Simulation summary

According to DFT (PBEsol), a neutral In_Al center (site 1 of 2) in ordered In0.4Al0.6P in No. 8 (periodic cell with 30 atoms) (remark: doubtful) has a computed widest gap near the Fermi level of 1.465 eV.
According to r2SCAN meta-GGA, a (111) slab of diamond cubic Si (H-passivated thin film, t = 6.3 Å) has a computed band gap of 1.65 eV. In experiments on Si (Fd-3m), the band gap is 1.14 eV (undoped).
At the DFT (PBEsol) level, a (110) slab of BaHg in No. 221 (11.6-Å-thick slab) shows a mean distance to the nearest neighbour of 3.415 Å, a distance between the film's outermost nuclei of 8.814 Å and a shortest distance between two atoms of 3.400 Å.
According to DFT (PBEsol), β-Ga2O3 in C2/m has an energy of formation of -1.93 eV per atom. In experiments on it, the formation enthalpy is -259.9 kcal/mol (298 K).
At the DFT (PBEsol) level, a (001) slab of LiCoAs in No. 129 (12.1-Å-thick slab) (remark: doubtful) shows a distance between the film's outermost nuclei of 9.948 Å.
At the PET-OMat-S (machine-learned potential) level, a (100) slab of chalcostibite CuSbS2 in No. 62 (9.0-Å-thick slab) shows a surface energy of 0.37 J/m².
According to PET-OMat-S (machine-learned potential), a free-standing 2D crystal of YVS6 in No. 6 (layer count 1) (remark: doubtful: it includes the strain energy of another functional's geometry) has an energy of formation of -0.83 eV per atom.
According to MS2, a (111) slab of Ba in No. 225 (14.3-Å-thick slab) (remark: doubtful) has a density of states within about 0.2 eV of the Fermi level of 1.972 states/eV per atom.
At the DFT (PBEsol) level, Se substituting for P (4-fold site) in BaPd2P2 in Fmmm (1 in 12) shows a substitution energy of -0.07 eV.
At the PW91 level, a Sb_Ti center in BaSrTiSnO6 in No. 82 (1/4 substitution) (remark: doubtful: the moment doesn't fit the electron count, so bands are partly filled on this k-mesh) shows a net spin moment of the cell of 0.765 μB and a largest spin moment on one atom of 0.151 μB.
According to DFT (PBEsol), a (11-20) slab of Zn3STe2 in No. 156 (4.1-Å-thick slab) has a computed band gap of 2.57 eV.
At the PBE+D3(BJ) level, a neutral V_Sb center in a sheet of SnBiSbS4 (periodic cell with 28 atoms) (remark: doubtful) shows a work function of 5.75 eV.
According to DFT (PBEsol), Cd2InGa3O8 in R-3m (remark: doubtful) has a hole mass (harmonic mean over directions) of 2.551 m_e.
According to PBEsol+D3(BJ), the (11-20) surface of SnGe3 in P3m1 (8.3 Å film, hydrogen-capped) has an ionization potential of 4.62 eV.
At the rev-vdW-DF2 level, a neutral V_N center (site 1 of 2) in BN in No. 187 (periodic cell with 48 atoms) (remark: doubtful: the moment doesn't fit the electron count, so bands are partly filled on this k-mesh) shows a net spin moment of the cell of 0.854 μB and a largest spin moment on one atom of 0.081 μB.
At the PET-MAD-S 1.6 (machine-learned potential) level, zincblende InSb in No. 216 shows a highest zone-centre vibration of the computed cell of 175.4 cm⁻¹.